Computed values

When a free-standing (001) film of 6 cation layers cut from tetragonal (P42/nmc) Hf0.5Zr0.5O2 (indexed on a 3.6 × 3.6 × 5.2 Å cell, Hf and Zr in alternate planes, with 2 × (O replaced by NH) on each face per 26 Å² cell) is calculated with HSE06 on r2SCAN+rVV10 geometries (remark: not checked against measurements; it may have no barrier to the lower form; only metastable), the specific surface energy (mean of both faces, relative to the crystal and free NH3 and H2O at 0 K) is 2.68 J/m^2, the energy measured from bulk monoclinic (P21/c) and reservoirs of free NH3 and H2O at 0 K is 838.7 meV per cation and the energy of reaction of the bare film with NH3 to release H2O, per O replaced by NH (exothermic if negative) is 1.104 eV.